Simulation summary

Fe5PdPt6 [Immm] was studied in EAM (force field) (remark: without LO-TO splitting), where its highest-frequency Γ mode without LO–TO splitting equals 231 cm^-1.
rhombohedral CoAgNi5 [R3m] was studied in SevenNet-0 (machine-learned potential) (remark: without LO-TO splitting), where its highest-frequency Γ mode without LO–TO splitting equals 303 cm^-1.
Within EAM (force field), monoclinic Co2FeNi6 [C2/m] (remark: without LO-TO splitting) is found to have a highest-frequency Γ mode without LO–TO splitting of 304 cm^-1.
orthorhombic Pt3Ag5 [Cmmm] was studied in PET-MAD-S 1.6 (machine-learned potential) (remark: without LO-TO splitting), where its highest-frequency Γ mode without LO–TO splitting equals 181 cm^-1.
Within PET-MAD-S 1.6 (machine-learned potential), tetragonal Zr3Au2 [I4/mmm] (remark: without LO-TO splitting) is found to have a highest-frequency Γ mode without LO–TO splitting of 185 cm^-1.
tetragonal Lu2SbO2 [I4/mmm] was studied in MACE-MPA-0 (machine-learned potential) (remark: without LO-TO splitting), where its highest-frequency Γ mode without LO–TO splitting equals 517 cm^-1.
cubic VAu3 [Pm-3m] was studied in HSE06 (remark: without LO-TO splitting), where its highest-frequency Γ mode without LO–TO splitting equals 169 cm^-1.
Within PET-MAD-S 1.6 (machine-learned potential), tetragonal AgHg2GaS4 [I-42m] (remark: without LO-TO splitting) is found to have a highest-frequency Γ mode without LO–TO splitting of 331 cm^-1.
cubic Rb2LiPF6 [Fm-3m] was studied in PET-MAD-S 1.6+D3(BJ) (machine-learned potential) (remark: without LO-TO splitting), where its highest-frequency Γ mode without LO–TO splitting equals 430 cm^-1.
Within HSE06, hexagonal V4C2GaSn [P-6m2] (remark: without LO-TO splitting) is found to have a highest-frequency Γ mode without LO–TO splitting of 684 cm^-1.
Within PET-OMAD-S (machine-learned potential), tetragonal Pd5PbP [P4/mmm] (remark: without LO-TO splitting) is found to have a highest-frequency Γ mode without LO–TO splitting of 318 cm^-1.
orthorhombic Sc2Ni3 [Cmce] was studied in SevenNet-0 (machine-learned potential) (remark: without LO-TO splitting), where its highest-frequency Γ mode without LO–TO splitting equals 291 cm^-1.